Task: estimate the DFT-LDA result for Hg2PbSSe2 (#156) (remark: doubtful: it includes the strain energy of another functional's geometry).
Answer: ΔEf -0.21 eV per atom

Q: What does SOGGA give for Hf2WAu (#65)?
A: The volume per atom is 18.2 A^3/atom.